Calculated properties

| compound | case | method | remark | result |
|---|---|---|---|---|
| ZrO2:La (Pca2₁, 6.25% cation-site substitution, 1.56% of O sites vacant for charge balance) | (001) thin film under +1% biaxial strain, one quasirandom Zr30La2O63 supercell | r²SCAN+rVV10 | - | average Bader charge of Zr 2.69 e |
| clean Au(111) | ordered monolayer of C6H6O (R-OH → RO* + ½ H2, R = phenyl) | rev-vdW-DF2 | not checked against measurements; without the herringbone reconstruction; a small difference, which magnifies errors | ΔE per added molecule (3.43 → 3.92 molecules/nm², ΔE < 0 favorable) 0.4 eV; ΔE per added molecule (3.92 → 4.58 molecules/nm², ΔE < 0 favorable) 0.7 eV |
| non-crystalline Ga2O3 | O atom (bonded to 3 Ga; 3.05 Å from the defect) at an O vacancy holding one H (charge -1; as H on metal; the missing O was bonded to 3 Ga; nearest metals Ga at 1.7 Å, Ga at 1.7 Å, Ga at 2.0 Å, Ga at 3.3 Å and Ga at 3.3 Å) | HSE06 on r²SCAN geometries | such values missed their lab check; a learned potential made the glass; metals trap two of the electrons | ¹⁷O quadrupole coupling constant (C_Q) 6.48 MHz |
| elementary step H2* → 2 H* on the Al/Ni-terminated (110) surface of NiAl bearing 4.3 preadsorbed N(CH3)2 per nm² | cell cross-section 0.94 nm^2 | r²SCAN+rVV10//rev-vdW-DF2 | the same calculation in rev-vdW-DF2 missed its lab check on clean surfaces' barriers; the barrier may be far too high, as the path may not begin at the reactant's lowest pose | activation barrier relative to the adsorbed reactant 0.04 eV; reverse activation energy relative to the separately adsorbed products 1.10 eV; TS energy shift, covered minus clean surface, gas-referenced 0.02 eV |
| rutile (TiO2) | vanadium replacing titanium, charge -1, spin 1, about D2h symmetry, nucleus: Ti with 6 O at 1.92 to 2.02 Å, 3.54 Å from the atom with the most spin, mean of 4 alike | hybrid DFT (HSE06) | not checked against measurements | nuclear quadrupole coupling constant CQ of ⁴⁷Ti -14.4 MHz; electric field gradient asymmetry parameter 0.27 |
| gaseous ScCp2H | name: bis(cyclopentadienyl)hydridoscandium | G0W0@ωB97X-D3(BJ)//ωB97X-D3(BJ) | not checked against measurements | binding energy of occupied level 13 counted down from the HOMO, degenerate levels counted once 26.9 eV; binding energy of occupied level 14 counted down from the HOMO, degenerate levels counted once 37.6 eV |
| dissociation of aqueous [Hf(C6H4O2)2(H2O)3] into H⁺ and [Hf(C6H4O2)2(OH)(H2O)2]⁻ | ligand, in any protonation state: catecholate | PBE0-D3(BJ)/SMD//B3LYP-D4 with 12 explicit outer waters | the same calculation in ωB97M-V/SMD missed its lab check; the method's mean absolute error on like measurements is 2.2 log units | pK_a at 25 °C 4.9 |
| reaction SiI* + H* → HI* + Si* on Si-terminated NiSi2(111) precovered with 15.6 Si per nm² | cell cross-section 1.15 nm^2 | r²SCAN+rVV10//rev-vdW-DF2 | not checked against measurements; the surface itself rearranges; an adsorbed state may be short-lived | reaction energy E_rxn, non-interacting separate adsorbates 1.44 eV |